NiPt5 (P4/mmm) / r2SCAN meta-GGA / calculated band gap: 0.0 eV
SrZnMnSe3 (Cmcm) / HSE06 hybrid DFT / calculated band gap: 2.6 eV
YMnAlO5 (Pbam) / HSE06 hybrid DFT / calculated band gap: 3.8 eV
GdMnON (P4/nmm) / HSE06 hybrid DFT / calculated band gap: 0.4 eV
Na2AgCaBr5 (Cmc2_1) / HSE06 hybrid DFT / calculated band gap: 4.1 eV
KCo2F6 (C2/m) / HSE06 hybrid DFT / calculated band gap: 0.6 eV
Cu4Zn3Al2 (P-3m1) / r2SCAN meta-GGA / calculated band gap: 0.0 eV
Co3Ni4Rh2 (C2/m) / r2SCAN meta-GGA / calculated band gap: 0.0 eV